First-principles data

monoclinic Y2Pt2In3 [C2/m], (110) surface plane, 11.9 Å thick film / DFT-r2SCAN / mean distance to the nearest neighbour 2.754 Å / distance between the film's outermost nuclei 10.36 Å / shortest distance between two atoms 2.644 Å